Relaxed structures from a DFT study of interstitial C near the interface of Al2O3 on 4H-SiC(0001)

They can include metastable forms and reference structures, such as a clean host or a free molecule. Learned potentials proposed many of the starting structures, and made any amorphous part.

A periodic cell (Al50C76H4O81Si75, charge -1, net moment 1 μB), relaxed in HSE06:
286
Lattice="11.0974 0 0 -0.4268 11.0892 0 0.2194 0.2714 24.2736" pbc="T T T"
C 8.181 0.773 0.16
C 10.335 3.085 0.223
C 4.302 4.39 0.158
C 0.419 8.19 0.203
C 5.596 9.599 0.216
C 0.022 0.108 0.315
C 5.188 1.481 0.328
C 2.234 2.308 0.306
C 7.33 3.707 0.268
C 6.476 6.641 0.281
C 3.462 7.442 0.275
C 8.653 8.89 0.316
C 1.281 5.237 0.368
C 9.447 5.961 0.454
C 2.617 10.383 0.497
Si 6.496 0.242 0.826
Si 8.624 2.495 0.817
Si 4.754 6.108 0.799
Si 6.885 8.377 0.846
Si 0.866 9.894 0.849
Si 3.491 1.03 0.946
Si 0.473 1.842 0.873
Si 5.622 3.227 0.858
Si 2.641 4.022 0.948
Si 7.726 5.419 0.928
Si 1.665 6.992 0.892
Si 3.935 9.166 0.917
Si 8.991 10.665 0.91
Si 9.897 7.68 1.012
Si 10.7 4.724 1.066
C 6.469 0.273 2.747
C 4.742 6.186 2.728
C 3.473 1.042 2.82
C 0.499 1.796 2.78
C 8.611 2.498 2.751
C 5.606 3.243 2.766
C 2.617 4.005 2.819
C 7.735 5.448 2.817
C 1.755 6.958 2.78
C 6.903 8.415 2.758
C 3.905 9.154 2.8
C 0.89 9.911 2.776
C 9.01 10.645 2.8
C 10.721 4.726 2.899
C 9.883 7.686 2.867
Si 1.757 0.543 3.407
Si 9.879 1.284 3.405
Si 6.897 2.004 3.375
Si 3.91 2.768 3.425
Si 9.002 4.213 3.446
Si 6.024 4.964 3.405
Si 3.049 5.731 3.412
Si 8.161 7.181 3.427
Si 5.19 7.912 3.386
Si 2.183 8.687 3.409
Si 10.294 9.424 3.435
Si 7.309 10.141 3.406
Si 4.34 10.886 3.407
Si 0.918 3.495 3.457
Si 0.06 6.46 3.47
C 1.761 0.54 5.304
C 9.877 1.286 5.307
C 6.886 2.013 5.285
C 3.902 2.764 5.316
C 0.918 3.496 5.337
C 9.012 4.229 5.332
C 6.024 4.978 5.301
C 3.045 5.725 5.308
C 0.063 6.457 5.344
C 8.162 7.193 5.318
C 5.179 7.925 5.291
C 2.188 8.674 5.306
C 10.299 9.422 5.321
C 7.308 10.145 5.302
C 4.326 10.889 5.3
Si 6.458 0.289 5.918
Si 3.47 1.034 5.92
Si 0.486 1.769 5.937
Si 8.585 2.506 5.933
Si 5.614 3.252 5.922
Si 2.624 3.997 5.939
Si 10.726 4.726 5.948
Si 7.733 5.469 5.933
Si 4.752 6.21 5.931
Si 1.769 6.951 5.946
Si 9.871 7.695 5.936
Si 6.881 8.424 5.93
Si 3.9 9.163 5.923
Si 0.911 9.906 5.933
Si 9.015 10.65 5.926
C 6.449 0.29 7.802
C 3.47 1.038 7.806
C 0.489 1.77 7.822
C 8.578 2.51 7.82
C 5.617 3.261 7.81
C 2.623 3.996 7.826
C 10.725 4.728 7.83
C 7.741 5.478 7.813
C 4.752 6.215 7.819
C 1.767 6.944 7.831
C 9.872 7.699 7.811
C 6.876 8.429 7.815
C 3.895 9.168 7.819
C 0.916 9.899 7.817
C 9.013 10.652 7.809
Si 8.145 0.781 8.439
Si 5.181 1.534 8.424
Si 2.2 2.27 8.447
Si 10.29 2.994 8.438
Si 4.334 4.488 8.442
Si 9.446 5.98 8.447
Si 8.584 8.925 8.441
Si 10.73 11.127 8.435
Si 7.319 3.769 8.459
Si 1.336 5.218 8.463
Si 6.464 6.702 8.456
Si 3.471 7.445 8.457
Si 0.481 8.173 8.453
Si 5.601 9.658 8.46
Si 2.618 10.409 8.45
C 8.122 0.777 10.329
C 5.181 1.551 10.292
C 10.276 2.982 10.317
C 4.334 4.486 10.334
C 9.462 5.999 10.315
C 6.468 6.701 10.335
C 0.489 8.162 10.344
C 8.577 8.934 10.315
C 10.733 11.114 10.315
C 2.204 2.279 10.356
C 7.329 3.794 10.373
C 1.331 5.203 10.37
C 3.461 7.444 10.353
C 5.59 9.655 10.363
C 2.616 10.425 10.351
Si 0.48 1.758 10.9
Si 8.56 2.495 10.897
Si 5.628 3.264 10.919
Si 2.632 4.003 10.947
Si 10.688 4.722 10.944
Si 4.768 6.218 10.942
Si 0.914 9.883 10.947
Si 9.002 10.652 10.902
Si 6.408 0.296 10.974
Si 3.495 1.066 10.958
Si 7.789 5.544 11.03
Si 1.757 6.921 10.968
Si 9.862 7.722 10.959
Si 6.877 8.42 10.989
Si 3.882 9.169 10.955
H 0.506 1.712 12.374
H 4.74 6.191 12.432
O 10.561 4.66 12.524
O 9.074 10.732 12.533
O 6.185 0.367 12.603
O 3.639 1.165 12.631
O 8.44 2.413 12.553
O 5.617 3.193 12.589
O 2.789 4.025 12.625
O 1.837 6.882 12.629
O 9.753 7.899 12.609
O 6.904 8.288 12.584
O 3.763 9.27 12.604
O 0.903 9.698 12.588
O 7.99 5.726 12.651
Al 8.098 7.421 13.545
Al 4.261 10.846 13.485
Al 4.033 2.921 13.55
Al 9.549 1.042 13.748
Al 6.906 2.34 13.74
Al 9.371 4.09 13.681
Al 2.036 8.51 13.661
Al 10.144 9.433 13.69
Al 2.557 5.432 13.935
O 10.329 2.607 14.13
O 10.443 11.108 14.419
O 7.734 3.767 14.548
O 7.95 1.025 14.604
O 5.125 1.947 14.629
O 8.681 8.884 14.595
O 2.729 10.14 14.589
O 3.93 4.399 14.727
O 2.905 7.107 14.706
O 0.5 8.827 14.766
O 1.98 1.641 14.883
O 1.264 4.559 14.944
Al 1.062 11.008 14.859
Al 0.699 2.806 15.067
O 9.762 5.207 15.071
O 5.177 10.459 15.112
O 7.602 6.801 15.213
Al 7.906 5.117 15.702
Al 6.681 11.2 15.808
Al 0.146 5.508 15.973
Al 3.844 9.635 16.043
Al 8.134 8.359 16.202
Al 4.739 1.432 16.265
Al 4.424 4.414 16.424
Al 2.857 7.198 16.464
O 10.952 2.465 16.646
O 1.004 6.918 16.558
Al 0.396 8.64 16.604
O 0.561 10.659 16.631
O 6.204 4.385 16.731
O 4.539 8.062 16.8
O 6.39 1.412 16.892
O 2.319 8.917 16.882
O 7.383 10.02 16.898
O 3.484 11.141 16.969
O 9.714 8.432 17.055
O 4.027 2.805 17.152
O 3.248 5.575 17.248
O 8.79 5.032 17.3
Al 0.203 0.975 17.519
O 0.32 4.783 17.635
Al 6.803 2.984 17.744
Al 9.986 3.626 17.749
O 7.279 7.484 17.683
Al 1.963 10.569 17.786
O 8.479 2.669 18.075
Al 5.629 7.867 18.201
O 1.835 1.163 18.283
Al 1.881 5.212 18.409
Al 8.327 6.269 18.425
O 9.988 0.345 18.452
Al 3.254 2.156 18.623
O 0.49 8.866 18.613
Al 7.224 10.368 18.701
Al 9.849 8.68 18.839
O 5.605 9.555 18.905
O 2.333 3.618 19.175
O 10.507 2.865 19.307
Al 9.143 1.574 19.419
O 6.045 3.391 19.374
O 5.371 6.594 19.439
O 9.643 6.98 19.361
O 2.519 10.092 19.359
O 4.539 1.105 19.465
O 7.369 0.844 19.575
O 8.363 9.348 19.61
O 1.804 6.477 19.705
Al 1.832 8.382 19.697
Al 4.225 10.33 19.743
O 7.798 5.417 19.837
Al 0.9 3.121 20.123
Al 6.066 5.037 20.17
Al 5.936 1.925 20.429
O 3.564 8.35 20.354
Al 9.157 6.193 20.945
Al 4.343 6.901 20.93
O 1.354 1.675 20.987
O 4.331 5.072 21.08
O 9.641 1.135 21.16
O 0.673 4.482 21.174
O 10.361 9.724 21.2
Al 8.579 9.23 21.441
Al 11.275 0.359 21.546
Al 1.237 6.266 21.5
O 1.407 8.368 21.478
O 4.495 10.383 21.533
O 4.485 2.395 21.608
O 8.104 7.465 21.647
O 7.234 2.303 21.82
O 10.65 6.853 21.796
Al 2.902 1.469 21.925
Al 2.893 9.402 21.919
O 9.231 4.626 22.009
O 6.574 5.136 21.988
O 5.535 7.869 22.009
O 7.284 10.359 21.97
O 2.028 10.903 22.178
Al 8.341 0.937 22.39
Al 4.16 3.985 22.51
O 3.15 6.746 22.466
Al -0.111 8.527 22.515
Al 5.753 9.625 22.507
Al 7.689 3.9 22.573
Al 6.797 6.803 22.617
Al 10.847 4.288 22.721
O 2.67 2.799 23.132
O 11.098 0.553 23.217
O 1.152 5.381 23.242
C 3.358 7.841 23.168
O 9.287 9.063 23.201
H 5.388 1.737 23.508
H 9.713 6.29 23.639

A periodic cell (Al50C76H4O81Si75, charge -2), relaxed in HSE06:
286
Lattice="11.0974 0 0 -0.4268 11.0892 0 0.2194 0.2714 24.2736" pbc="T T T"
C 8.175 0.75 0.157
C 10.333 3.066 0.21
C 4.303 4.367 0.155
C 0.419 8.174 0.195
C 5.585 9.566 0.221
C 2.621 10.289 0.24
C 0.018 0.085 0.302
C 5.184 1.444 0.305
C 2.236 2.276 0.279
C 7.326 3.683 0.26
C 6.471 6.622 0.26
C 3.47 7.389 0.272
C 8.649 8.875 0.305
C 1.283 5.211 0.369
C 9.446 5.942 0.445
Si 6.491 0.213 0.811
Si 3.472 0.921 0.847
Si 8.62 2.471 0.802
Si 5.615 3.189 0.84
Si 4.755 6.08 0.791
Si 6.879 8.357 0.832
Si 0.902 9.881 0.83
Si 0.472 1.818 0.85
Si 2.643 3.985 0.936
Si 7.721 5.398 0.908
Si 1.663 6.969 0.885
Si 3.901 9.149 0.909
Si 8.991 10.647 0.902
Si 9.896 7.665 0.993
Si 10.696 4.702 1.056
C 6.463 0.248 2.738
C 8.607 2.477 2.742
C 4.741 6.161 2.722
C 6.899 8.391 2.75
C 3.462 0.998 2.756
C 0.495 1.773 2.765
C 5.6 3.214 2.752
C 2.613 3.979 2.808
C 7.729 5.426 2.803
C 1.752 6.936 2.774
C 3.9 9.126 2.792
C 0.888 9.89 2.758
C 9.004 10.623 2.796
C 10.715 4.704 2.891
C 9.879 7.665 2.854
Si 1.756 0.518 3.382
Si 9.875 1.262 3.392
Si 6.892 1.978 3.36
Si 3.901 2.723 3.388
Si 0.913 3.471 3.442
Si 8.995 4.191 3.433
Si 6.018 4.938 3.39
Si 3.047 5.705 3.398
Si 8.156 7.159 3.413
Si 5.184 7.891 3.373
Si 2.179 8.667 3.397
Si 10.293 9.405 3.417
Si 7.303 10.118 3.394
Si 4.328 10.861 3.383
Si 0.055 6.44 3.457
C 1.756 0.521 5.289
C 9.871 1.268 5.298
C 6.881 1.993 5.274
C 3.895 2.737 5.291
C 0.911 3.476 5.326
C 9.006 4.21 5.322
C 6.018 4.956 5.291
C 3.039 5.704 5.298
C 0.057 6.439 5.335
C 8.157 7.173 5.308
C 5.174 7.905 5.283
C 2.181 8.654 5.298
C 10.295 9.403 5.31
C 7.302 10.126 5.293
C 4.318 10.87 5.285
Si 6.45 0.27 5.904
Si 3.463 1.013 5.905
Si 0.482 1.75 5.924
Si 8.579 2.487 5.921
Si 5.606 3.23 5.904
Si 2.619 3.974 5.921
Si 10.72 4.708 5.936
Si 7.726 5.45 5.921
Si 4.747 6.191 5.919
Si 1.763 6.932 5.935
Si 9.865 7.678 5.925
Si 6.875 8.405 5.92
Si 3.894 9.145 5.909
Si 0.905 9.888 5.92
Si 9.009 10.631 5.914
C 6.441 0.274 7.791
C 3.463 1.024 7.795
C 0.482 1.755 7.813
C 8.571 2.495 7.812
C 5.609 3.245 7.797
C 2.616 3.98 7.813
C 10.718 4.713 7.822
C 7.735 5.463 7.804
C 4.746 6.2 7.81
C 1.76 6.928 7.822
C 9.865 7.685 7.803
C 6.871 8.413 7.807
C 3.887 9.154 7.808
C 0.909 9.884 7.809
C 9.006 10.637 7.8
Si 8.137 0.767 8.43
Si 5.173 1.519 8.413
Si 2.193 2.256 8.438
Si 10.283 2.98 8.431
Si 7.311 3.755 8.449
Si 4.326 4.473 8.431
Si 9.439 5.967 8.439
Si 6.457 6.688 8.447
Si 3.464 7.431 8.448
Si 0.474 8.158 8.445
Si 8.577 8.912 8.434
Si 5.594 9.642 8.449
Si 2.61 10.395 8.441
Si 10.722 11.112 8.427
Si 1.331 5.203 8.454
C 8.113 0.766 10.32
C 5.173 1.541 10.283
C 2.196 2.27 10.349
C 10.267 2.973 10.313
C 4.326 4.475 10.325
C 9.454 5.992 10.309
C 6.462 6.69 10.328
C 3.453 7.433 10.346
C 0.481 8.151 10.339
C 8.57 8.925 10.31
C 2.608 10.416 10.344
C 10.724 11.104 10.309
C 7.321 3.786 10.366
C 1.324 5.194 10.362
C 5.581 9.643 10.351
Si 0.472 1.748 10.894
Si 8.548 2.485 10.894
Si 5.619 3.255 10.912
Si 2.624 3.994 10.944
Si 10.68 4.715 10.938
Si 4.761 6.207 10.933
Si 0.906 9.872 10.942
Si 8.992 10.645 10.901
Si 6.398 0.284 10.966
Si 3.488 1.059 10.954
Si 7.783 5.536 11.027
Si 1.75 6.912 10.967
Si 9.854 7.715 10.962
Si 6.869 8.411 10.982
Si 3.874 9.16 10.95
H 0.497 1.705 12.368
H 4.734 6.18 12.422
O 8.421 2.404 12.547
O 10.555 4.668 12.518
O 9.061 10.737 12.531
O 6.167 0.345 12.589
O 3.633 1.165 12.624
O 5.606 3.197 12.582
O 2.78 4.029 12.621
O 7.99 5.726 12.648
O 1.832 6.877 12.628
O 9.742 7.903 12.611
O 6.895 8.284 12.576
O 3.752 9.263 12.597
O 0.892 9.686 12.58
Al 4.249 10.839 13.479
Al 4.017 2.936 13.554
Al 8.087 7.434 13.557
Al 9.535 1.061 13.743
Al 9.365 4.13 13.693
Al 2.019 8.524 13.673
Al 10.137 9.442 13.706
Al 6.899 2.369 13.751
Al 2.547 5.459 13.94
O 10.314 2.63 14.123
O 10.441 11.129 14.406
O 7.728 3.795 14.545
O 7.934 1.044 14.601
O 5.118 1.979 14.63
O 8.67 8.895 14.604
O 2.716 10.165 14.572
O 3.916 4.425 14.729
O 2.891 7.136 14.71
O 0.486 8.841 14.778
O 1.97 1.681 14.865
O 1.25 4.594 14.94
Al 1.058 11.042 14.87
Al 0.684 2.843 15.063
O 9.755 5.236 15.082
O 5.168 10.472 15.097
O 7.579 6.82 15.214
Al 7.867 5.141 15.72
Al 6.661 11.224 15.81
Al 0.141 5.546 15.984
Al 3.836 9.672 16.048
Al 8.113 8.388 16.23
Al 4.72 1.479 16.27
Al 4.409 4.455 16.434
Al 2.863 7.251 16.477
O 10.945 2.514 16.64
O 1.011 6.947 16.576
Al 0.394 8.67 16.639
O 0.558 10.7 16.632
O 6.197 4.406 16.712
O 4.537 8.109 16.799
O 6.37 1.436 16.882
O 2.311 8.966 16.868
O 7.369 10.058 16.902
O 3.467 11.185 16.946
O 9.704 8.472 17.069
O 4.024 2.847 17.166
O 8.755 5.083 17.307
O 3.246 5.626 17.251
Al 0.205 1.024 17.511
O 0.298 4.829 17.643
Al 6.793 3 17.735
Al 9.947 3.677 17.735
O 7.239 7.53 17.696
Al 1.965 10.62 17.795
O 8.468 2.678 18.021
O 1.832 1.227 18.258
Al 5.565 7.91 18.263
O 10.003 0.391 18.445
Al 1.861 5.301 18.414
Al 8.283 6.312 18.45
Al 3.249 2.2 18.65
O 0.496 8.868 18.62
Al 7.202 10.401 18.711
Al 9.855 8.719 18.865
O 5.607 9.611 18.953
O 2.316 3.692 19.145
O 10.44 2.953 19.305
Al 9.146 1.603 19.419
O 6.043 3.401 19.362
O 5.452 6.549 19.426
O 9.618 7.017 19.366
O 2.442 10.177 19.39
O 4.5 1.115 19.509
O 7.373 0.889 19.564
O 8.351 9.386 19.606
O 1.771 6.52 19.75
Al 1.858 8.475 19.765
Al 4.127 10.169 19.841
O 7.834 5.396 19.858
O 3.665 8.264 19.913
Al 0.851 3.241 20.062
Al 6.087 5.032 20.176
Al 5.925 1.927 20.406
Al 4.317 6.93 20.842
O 1.293 1.847 20.947
Al 9.181 6.212 20.949
O 9.662 1.127 21.145
O 4.318 5.1 21.064
O 0.643 4.553 21.161
O 10.345 9.726 21.175
Al 8.562 9.251 21.435
Al 0.291 0.369 21.547
Al 1.267 6.288 21.524
O 1.499 8.522 21.546
O 4.481 2.439 21.608
O 8.098 7.469 21.644
O 4.307 10.304 21.646
Al 2.843 1.593 21.83
O 7.242 2.302 21.812
O 10.688 6.908 21.778
O 9.237 4.654 22.032
O 6.56 5.12 21.992
O 5.505 7.871 21.958
O 7.227 10.36 21.955
O 1.742 11.075 21.991
Al 8.366 0.927 22.374
O 3.128 6.805 22.392
Al 4.172 4.026 22.497
Al -0.102 8.56 22.479
Al 5.695 9.608 22.511
Al 2.717 9.73 22.547
Al 7.696 3.895 22.564
Al 6.768 6.806 22.585
Al 10.857 4.275 22.71
O 2.638 2.844 23.112
O 10.991 0.525 23.216
O 1.153 5.374 23.244
C 3.323 7.849 23.183
O 9.279 9.068 23.189
H 5.411 1.71 23.484
H 9.715 6.273 23.631

A periodic cell (Al50C76H4O81Si75, charge -3, net moment 1 μB), relaxed in HSE06:
286
Lattice="11.0974 0 0 -0.4268 11.0892 0 0.2194 0.2714 24.2736" pbc="T T T"
C 8.172 0.745 0.159
C 10.334 3.067 0.217
C 4.302 4.375 0.152
C 6.478 6.621 0.248
C 0.417 8.171 0.201
C 5.58 9.558 0.215
C 0.017 0.086 0.306
C 5.182 1.445 0.31
C 2.237 2.276 0.29
C 7.329 3.68 0.261
C 3.432 7.381 0.282
C 8.65 8.873 0.31
C 2.624 10.297 0.251
C 1.281 5.209 0.4
C 9.449 5.94 0.452
Si 6.483 0.202 0.803
Si 8.62 2.467 0.8
Si 5.611 3.195 0.834
Si 4.742 6.116 0.768
Si 6.876 8.354 0.823
Si 0.905 9.875 0.824
Si 3.471 0.917 0.854
Si 0.472 1.819 0.853
Si 2.644 3.99 0.941
Si 7.72 5.399 0.902
Si 1.697 6.977 0.887
Si 3.891 9.12 0.896
Si 8.991 10.643 0.902
Si 9.903 7.665 0.994
Si 10.699 4.702 1.065
C 6.457 0.243 2.738
C 8.602 2.473 2.745
C 4.734 6.16 2.722
C 6.892 8.387 2.749
C 3.458 0.997 2.766
C 0.491 1.77 2.773
C 5.596 3.213 2.752
C 2.611 3.976 2.817
C 7.723 5.424 2.804
C 1.731 6.928 2.8
C 3.891 9.121 2.794
C 0.883 9.887 2.762
C 9 10.62 2.8
C 10.707 4.7 2.903
C 9.872 7.662 2.861
Si 1.752 0.513 3.382
Si 9.871 1.259 3.392
Si 6.885 1.974 3.355
Si 3.897 2.722 3.389
Si 0.909 3.47 3.444
Si 8.988 4.188 3.432
Si 6.008 4.939 3.384
Si 3.037 5.708 3.397
Si 8.15 7.157 3.41
Si 5.175 7.887 3.367
Si 2.171 8.657 3.397
Si 10.29 9.4 3.416
Si 7.297 10.113 3.39
Si 4.321 10.853 3.379
Si 0.048 6.437 3.466
C 1.751 0.518 5.293
C 9.866 1.265 5.302
C 6.875 1.989 5.275
C 3.891 2.734 5.297
C 0.906 3.474 5.332
C 8.998 4.207 5.327
C 6.012 4.953 5.292
C 3.034 5.701 5.305
C 0.046 6.434 5.348
C 8.149 7.17 5.311
C 5.168 7.902 5.285
C 2.174 8.652 5.305
C 10.289 9.4 5.314
C 7.296 10.122 5.295
C 4.312 10.867 5.287
Si 6.444 0.266 5.901
Si 3.459 1.01 5.904
Si 0.476 1.747 5.924
Si 8.572 2.484 5.92
Si 5.601 3.228 5.903
Si 2.615 3.972 5.922
Si 10.713 4.704 5.939
Si 7.719 5.447 5.92
Si 4.741 6.188 5.918
Si 1.756 6.929 5.934
Si 9.857 7.675 5.926
Si 6.868 8.401 5.917
Si 3.887 9.141 5.907
Si 0.9 9.884 5.92
Si 9.003 10.627 5.912
C 6.436 0.271 7.793
C 3.458 1.02 7.797
C 0.476 1.751 7.817
C 8.565 2.492 7.814
C 5.604 3.243 7.799
C 2.611 3.977 7.817
C 10.712 4.709 7.828
C 7.729 5.46 7.807
C 4.74 6.197 7.813
C 1.754 6.925 7.826
C 9.858 7.682 7.807
C 6.865 8.41 7.808
C 3.882 9.15 7.811
C 0.903 9.881 7.812
C 9 10.634 7.803
Si 8.131 0.764 8.43
Si 5.168 1.516 8.413
Si 2.187 2.252 8.439
Si 10.277 2.977 8.433
Si 7.305 3.752 8.45
Si 4.321 4.47 8.432
Si 9.433 5.964 8.44
Si 6.452 6.685 8.447
Si 3.458 7.428 8.448
Si 0.468 8.155 8.446
Si 8.571 8.909 8.435
Si 5.588 9.639 8.448
Si 2.605 10.392 8.441
Si 10.716 11.109 8.428
Si 1.325 5.2 8.455
C 8.107 0.763 10.321
C 5.168 1.538 10.284
C 10.261 2.969 10.316
C 4.321 4.472 10.327
C 9.449 5.989 10.311
C 6.456 6.688 10.33
C 3.447 7.429 10.347
C 0.475 8.148 10.341
C 8.564 8.922 10.312
C 2.604 10.413 10.345
C 10.719 11.1 10.311
C 2.191 2.266 10.352
C 7.315 3.783 10.369
C 1.319 5.19 10.365
C 5.577 9.639 10.351
Si 0.466 1.745 10.896
Si 8.543 2.482 10.896
Si 5.614 3.251 10.915
Si 2.619 3.991 10.946
Si 10.674 4.712 10.939
Si 4.755 6.205 10.933
Si 3.869 9.156 10.95
Si 0.902 9.869 10.942
Si 8.987 10.642 10.903
Si 6.393 0.28 10.966
Si 3.484 1.055 10.955
Si 7.778 5.534 11.028
Si 1.744 6.909 10.968
Si 9.848 7.713 10.964
Si 6.864 8.408 10.984
H 0.491 1.702 12.37
H 4.729 6.178 12.423
O 8.415 2.397 12.548
O 10.547 4.666 12.52
O 9.053 10.733 12.533
O 6.163 0.338 12.588
O 3.63 1.16 12.624
O 5.6 3.191 12.585
O 2.776 4.024 12.624
O 7.982 5.726 12.649
O 1.826 6.875 12.629
O 9.737 7.902 12.613
O 6.891 8.281 12.579
O 3.752 9.257 12.595
O 0.892 9.684 12.578
Al 4.247 10.832 13.483
Al 4.007 2.926 13.561
Al 8.081 7.433 13.565
Al 9.531 1.061 13.742
Al 9.363 4.132 13.701
Al 2.016 8.523 13.676
Al 10.13 9.44 13.713
Al 6.895 2.369 13.758
Al 2.546 5.456 13.945
O 10.311 2.63 14.125
O 10.439 11.131 14.4
O 7.726 3.796 14.546
O 7.931 1.043 14.599
O 5.115 1.97 14.632
O 8.666 8.89 14.61
O 2.717 10.164 14.566
O 3.916 4.42 14.729
O 2.891 7.134 14.706
O 1.969 1.685 14.849
O 0.483 8.846 14.776
O 1.246 4.594 14.937
Al 1.058 11.043 14.868
Al 0.682 2.843 15.066
O 9.753 5.236 15.084
O 5.174 10.46 15.093
O 7.573 6.815 15.217
Al 7.858 5.138 15.734
Al 6.661 11.219 15.811
Al 0.139 5.547 15.987
Al 3.841 9.666 16.048
Al 8.108 8.389 16.245
Al 4.723 1.48 16.279
Al 4.412 4.454 16.438
Al 2.862 7.25 16.477
O 10.952 2.518 16.643
O 1.008 6.952 16.56
Al 0.391 8.672 16.643
O 0.56 10.708 16.624
O 6.202 4.396 16.709
O 4.535 8.102 16.793
O 6.376 1.436 16.878
O 2.311 8.967 16.856
O 7.385 10.064 16.897
O 3.466 11.183 16.932
O 9.703 8.475 17.075
O 4.022 2.848 17.164
O 3.242 5.621 17.239
O 8.756 5.091 17.313
Al 0.213 1.029 17.516
O 0.302 4.833 17.64
Al 6.804 2.992 17.746
Al 9.954 3.685 17.748
O 7.228 7.535 17.702
Al 1.967 10.616 17.792
O 8.482 2.677 18.018
O 1.841 1.224 18.251
Al 5.535 7.906 18.289
O 10.014 0.395 18.449
Al 1.867 5.297 18.422
Al 8.278 6.322 18.463
O 0.507 8.878 18.602
Al 3.253 2.201 18.656
Al 7.213 10.398 18.712
Al 9.869 8.722 18.881
O 5.615 9.626 18.926
O 2.316 3.686 19.14
O 10.45 2.961 19.317
Al 9.154 1.602 19.429
O 6.062 3.389 19.364
O 5.458 6.514 19.406
O 9.634 7.016 19.362
O 2.457 10.174 19.379
O 4.511 1.124 19.483
O 7.384 0.889 19.557
O 8.354 9.38 19.607
O 1.782 6.525 19.726
Al 1.882 8.462 19.742
O 3.707 8.249 19.843
Al 4.141 10.167 19.827
O 7.854 5.39 19.864
Al 0.863 3.244 20.085
Al 6.1 5.021 20.185
Al 5.923 1.917 20.413
O 1.303 1.832 20.943
Al 4.323 6.92 20.851
O 4.356 5.059 21.045
Al 9.227 6.201 20.952
O 9.661 1.116 21.148
O 0.697 4.558 21.18
O 10.339 9.718 21.172
Al 8.56 9.242 21.446
O 1.489 8.536 21.495
Al 0.294 0.356 21.555
O 4.477 2.418 21.611
Al 1.36 6.322 21.562
O 4.319 10.331 21.611
O 8.155 7.452 21.655
Al 2.844 1.572 21.849
O 7.246 2.293 21.813
O 10.733 6.885 21.785
O 5.587 7.856 21.865
O 9.265 4.637 22.027
O 6.59 5.112 21.994
O 7.216 10.343 21.958
O 1.734 11.059 22.003
O 3.122 6.818 22.273
Al 8.357 0.906 22.374
Al 4.169 4.022 22.493
Al -0.085 8.547 22.474
Al 5.657 9.564 22.5
Al 2.722 9.708 22.546
Al 7.718 3.886 22.564
Al 6.799 6.801 22.569
Al 10.888 4.297 22.718
O 2.638 2.832 23.12
C 3.32 7.927 23.144
O 10.989 0.538 23.22
O 9.287 9.077 23.194
O 1.169 5.375 23.275
H 5.401 1.705 23.489
H 9.723 6.273 23.638
